Within r2SCAN+rVV10, the etch step (*N)2(*NH)Si(SH) + HCl(g) → (*N)2(*NH)SiCl + H2S(g) (HCl replacing SH) on β-Si3N4(0001) slab capped with 6.0 NH2/nm² and 6.0 NH/nm² (A_cell = 1.50 nm²) (remark: the saddle may be that of another motion) is found to have a Si-Cl distance at the transition state (a bond that the reaction forms) of 3.48 Å, a S-H distance at the transition state (a bond that the reaction forms) of 1.41 Å, a scissile Cl–H bond length in the transition structure of 1.93 Å and a scissile Si–S bond length in the transition structure of 3.75 Å.